Computed values

PBE predicts that ScCoAl in Cmcm, no. 63 has an energy of formation of -0.49 eV per atom.
r2SCAN gives Rb2LiFeF6 in Fm-3m, no. 225 an energy of formation of -2.96 eV per atom.